Calculated properties

InBPSb [R3m] (under 1.5 GPa pressure) was studied in PBE+D3(BJ), where its minimum optical phonon frequency ω_min at the Γ point (imaginary modes negative) equals 62.09 cm⁻¹.